Computed values

compound	space group	method	result
tetragonal InMoSbO6	P4_2nm	DFT-r2SCAN	electron eff. mass (ab plane) 9.3 m_e; effective electron mass in the c direction 6.1 m_e
SrZn2In5	Immm	DFT-r2SCAN	L* value 90; CIELAB a* 0.00; CIE 1976 b* coordinate 1; C*_ab 1
triclinic C20H10Cl2N2O2 (dichloroquinacridone)	P-1	r²SCAN+rVV10 shifted to the HSE06 gap	refractive index at 589 nm in a direction 34° from the a axis 1.60; refractive index at 589 nm at 54° to the c axis 2.63; refractive index at 589 nm at 37° to the c axis 2.77
tetragonal V2S (vanadium sulfide)	P4/nmm	r²SCAN+rVV10	number of 3d electrons per vanadium atom in filled states 4.0; centre of gravity of the occupied V 3d states with respect to the Fermi energy -2.01 eV; number of 3p electrons per sulfur atom in filled states 4.5; centre of gravity of the occupied S 3p states with respect to the Fermi energy -5.15 eV